PBEsol+DMFT run on NbW3 (space group P4/mmm) finished: maximum long-time d-shell magnetic moment in the paramagnetic phase = 0.000 Bohr magnetons, largest equal-time local magnetic moment of any d shell = 1.695 Bohr magnetons, quasiparticle mass enhancement 1/Z = 1.016
DFT (r2SCAN) run on Y3AuAl3Si2 (space group P-62m) finished: average volume per atom = 19.8 Å^3/atom
DFT (PBEsol) run on WFe2Ni (space group P4/mmm) finished: C12 = 226.6 GPa, C13 = 195.7 GPa, C33 = 236.6 GPa, C44 = 202.6 GPa, maximum local spin moment = 0.987 Bohr magnetons, isotropic Poisson ratio (VRH) = 0.278
DFT (r2SCAN) run on Rb2CrH5 (space group P4/mmm) (remark: not the ground state) finished: magnetic moment per atom = 0.38 Bohr magnetons per atom